| Crystal | Symmetry | System | Method | Result |
|---|---|---|---|---|
| MnGaSn | - | (001) surface slab, ≈12 Å thick, Sn → Ge substitution at the outermost Sn sites | r2SCAN | density of states within about 0.2 eV of the Fermi level 0.442 states/eV per atom; spin polarisation near the Fermi level -0.58 %; largest spin moment on one atom 3.307 μB |
| NiCu2Al | R3m | (11-20) surface, 3.9 Å film | HISS | work function 4.36 eV |
| W2TiSi2C5 | P3m1 | - | r2SCAN | lattice constant a 3.143 Å; lattice constant c 13.93 Å |
| Mn₂FeB₂ | P4/mbm | - | PBEsol+DMFT | largest lasting moment of a d shell in the paramagnet 1.251 μB; largest instantaneous moment of a d shell 2.264 μB |